Calculated properties

r²SCAN gives B2FeW (Pnma) an energy of formation of -0.24 eV/atom.

r2SCAN+rVV10 predicts that AgCl6Cs2U (Fm-3m) has an energy of formation of -2.03 eV/atom.

r2SCAN+rVV10 predicts that Br6FeMo (Cc) has a largest atomic moment of 3.86 μB, a magnetisation of 0.11 T and a lead of parallel spins over the best other order of -101 meV per magnetic atom.

r2SCAN+U gives F2MnO5P2 (C2) an energy of formation of -2.51 eV/atom.

PBE gives RbAlF4 (P6222) an energy of formation of -3.30 eV/atom.

HSE06 predicts that BaF8La2 (C2/m) has a calculated least direct gap of 9.13 eV, a density of 5.29 g/cm³ and an energy above competing phases of 25 meV/atom.

r2SCANh predicts that AlMgN2Na (P2/m) has a volume of 12.1 Å³/atom.

r2SCAN+U gives dittmarite-type KNiPO4·H2O an energy of formation of -1.91 eV/atom.